Pt2CuAl (P4/mmm) / r2SCAN meta-GGA / resistivity times mean free path, ρλ (in the basal plane): 23.77 10⁻¹⁶ Ω m² / resistivity times mean free path, ρλ (along c): 15.37 10⁻¹⁶ Ω m²
tetragonal ZrIr2Ga (P4/mmm) / GGA-PBEsol / resistivity times mean free path, ρλ (in the basal plane): 28.15 10⁻¹⁶ Ω m² / resistivity times mean free path, ρλ (along c): 6.912 10⁻¹⁶ Ω m² / Poisson's ratio (Hill average): 0.343 / longitudinal speed of sound in a polycrystal: 4.796 km/s / transverse speed of sound in a polycrystal: 2.343 km/s / elastic Debye temperature: 314.0 K
tetragonal Ti3Mo2Al (P4/mmm) / GGA-PBEsol / resistivity times mean free path, ρλ (in the basal plane): 5.738 10⁻¹⁶ Ω m² / resistivity times mean free path, ρλ (along c): 25.42 10⁻¹⁶ Ω m² / Poisson's ratio (Hill average): 0.378 / longitudinal speed of sound in a polycrystal: 5.700 km/s / transverse speed of sound in a polycrystal: 2.529 km/s / elastic Debye temperature: 339.9 K
tetragonal LaW2Si2C (P4/mmm) / GGA-PBEsol / resistivity times mean free path, ρλ (in the basal plane): 14.49 10⁻¹⁶ Ω m² / resistivity times mean free path, ρλ (along c): 17.74 10⁻¹⁶ Ω m² / Poisson's ratio (Hill average): 0.239 / longitudinal speed of sound in a polycrystal: 5.972 km/s / transverse speed of sound in a polycrystal: 3.496 km/s / elastic Debye temperature: 457.6 K
PdAuNiSn (P3m1), on the lattice of InAuNiSn / GGA-PBEsol / resistivity times mean free path, ρλ (in the basal plane): 12.52 10⁻¹⁶ Ω m² / resistivity times mean free path, ρλ (along c): 16.13 10⁻¹⁶ Ω m²
tetragonal SiP (silicon phosphide) (I4mm) / r²SCAN+rVV10 / resistivity times mean free path, ρλ (in the basal plane): 7.670 10⁻¹⁶ Ω m² / resistivity times mean free path, ρλ (along c): 59.44 10⁻¹⁶ Ω m²
tetragonal PdCd (P4/mmm) / LDA (VWN) / resistivity times mean free path, ρλ (in the basal plane): 14.83 10⁻¹⁶ Ω m² / resistivity times mean free path, ρλ (along c): 8.343 10⁻¹⁶ Ω m²
LaAg2Al2 (I4/mmm) / GGA-PBEsol / resistivity times mean free path, ρλ (in the basal plane): 13.29 10⁻¹⁶ Ω m² / resistivity times mean free path, ρλ (along c): 9.524 10⁻¹⁶ Ω m² / Poisson's ratio (Hill average): 0.337 / longitudinal speed of sound in a polycrystal: 4.399 km/s / transverse speed of sound in a polycrystal: 2.182 km/s / elastic Debye temperature: 264.7 K
rhombohedral TiTaAgC (R3m) / r²SCAN+rVV10 / resistivity times mean free path, ρλ (in the basal plane): 37.03 10⁻¹⁶ Ω m² / resistivity times mean free path, ρλ (along c): 54.31 10⁻¹⁶ Ω m²
tetragonal SrZnCuGe2 (I-4m2) / GGA-PBEsol / resistivity times mean free path, ρλ (in the basal plane): 17.03 10⁻¹⁶ Ω m² / resistivity times mean free path, ρλ (along c): 21.95 10⁻¹⁶ Ω m² / Poisson's ratio (Hill average): 0.244 / longitudinal speed of sound in a polycrystal: 4.569 km/s / transverse speed of sound in a polycrystal: 2.660 km/s / elastic Debye temperature: 331.1 K
Ti2VSn (P4/mmm), on the lattice of Ti2TaSn / r2SCAN meta-GGA / resistivity times mean free path, ρλ (in the basal plane): 15.33 10⁻¹⁶ Ω m² / resistivity times mean free path, ρλ (along c): 11.12 10⁻¹⁶ Ω m²
CaScAs (P4/nmm) / GGA-PBEsol / resistivity times mean free path, ρλ (in the basal plane): 21.59 10⁻¹⁶ Ω m² / resistivity times mean free path, ρλ (along c): 27.10 10⁻¹⁶ Ω m² / Poisson's ratio (Hill average): 0.216 / longitudinal speed of sound in a polycrystal: 5.381 km/s / transverse speed of sound in a polycrystal: 3.239 km/s / elastic Debye temperature: 376.6 K
Sr2RuAgSi2 (P-4m2) / GGA-PBEsol / resistivity times mean free path, ρλ (in the basal plane): 21.00 10⁻¹⁶ Ω m² / resistivity times mean free path, ρλ (along c): 25.86 10⁻¹⁶ Ω m² / Poisson's ratio (Hill average): 0.156 / longitudinal speed of sound in a polycrystal: 3.432 km/s / transverse speed of sound in a polycrystal: 2.192 km/s / elastic Debye temperature: 250.5 K
HfAgZn (P-6m2) / r2SCAN meta-GGA / resistivity times mean free path, ρλ (in the basal plane): 21.14 10⁻¹⁶ Ω m² / resistivity times mean free path, ρλ (along c): 5.820 10⁻¹⁶ Ω m²
tetragonal TaRu3 (I4/mmm) / GGA-PBEsol / resistivity times mean free path, ρλ (in the basal plane): 5.814 10⁻¹⁶ Ω m² / resistivity times mean free path, ρλ (along c): 5.667 10⁻¹⁶ Ω m²
tetragonal LaIrGe2Si (I4mm) / GGA-PBEsol / resistivity times mean free path, ρλ (in the basal plane): 21.28 10⁻¹⁶ Ω m² / resistivity times mean free path, ρλ (along c): 15.66 10⁻¹⁶ Ω m² / Poisson's ratio (Hill average): 0.284 / longitudinal speed of sound in a polycrystal: 4.752 km/s / transverse speed of sound in a polycrystal: 2.609 km/s / elastic Debye temperature: 324.8 K
tetragonal PtAgCu2 (I4/mmm) / r²SCAN+D3(BJ) / resistivity times mean free path, ρλ (in the basal plane): 12.22 10⁻¹⁶ Ω m² / resistivity times mean free path, ρλ (along c): 8.668 10⁻¹⁶ Ω m²
hexagonal SrZnSb (P6_3/mmc) / GGA-PBEsol / resistivity times mean free path, ρλ (in the basal plane): 14.95 10⁻¹⁶ Ω m² / resistivity times mean free path, ρλ (along c): 35.84 10⁻¹⁶ Ω m² / Poisson's ratio (Hill average): 0.240 / longitudinal speed of sound in a polycrystal: 3.781 km/s / transverse speed of sound in a polycrystal: 2.211 km/s / elastic Debye temperature: 244.3 K
ZrNi2Cu (P4/mmm) / r2SCAN meta-GGA / resistivity times mean free path, ρλ (in the basal plane): 12.31 10⁻¹⁶ Ω m² / resistivity times mean free path, ρλ (along c): 31.17 10⁻¹⁶ Ω m²
Zr2GeC (R-3m) / r2SCAN meta-GGA / resistivity times mean free path, ρλ (in the basal plane): 12.68 10⁻¹⁶ Ω m² / resistivity times mean free path, ρλ (along c): 18.90 10⁻¹⁶ Ω m²
hexagonal TaZrVN3 (P-6) / GGA-PBEsol / resistivity times mean free path, ρλ (in the basal plane): 25.02 10⁻¹⁶ Ω m² / resistivity times mean free path, ρλ (along c): 13.01 10⁻¹⁶ Ω m² / Poisson's ratio (Hill average): 0.267 / longitudinal speed of sound in a polycrystal: 7.188 km/s / transverse speed of sound in a polycrystal: 4.056 km/s / elastic Debye temperature: 607.0 K
trigonal Zn2Si (P-3m1), using the Zn2Ga cell parameters / GGA-PBEsol / resistivity times mean free path, ρλ (in the basal plane): 5.959 10⁻¹⁶ Ω m² / resistivity times mean free path, ρλ (along c): 7.839 10⁻¹⁶ Ω m²
Pt2CdB (P-3m1) / GGA-PBEsol / resistivity times mean free path, ρλ (in the basal plane): 24.62 10⁻¹⁶ Ω m² / resistivity times mean free path, ρλ (along c): 10.90 10⁻¹⁶ Ω m²
orthorhombic MoAu (Pmmn) / GGA-PBEsol / resistivity times mean free path, ρλ (in the basal plane): 8.690 10⁻¹⁶ Ω m² / resistivity times mean free path, ρλ (along c): 14.44 10⁻¹⁶ Ω m²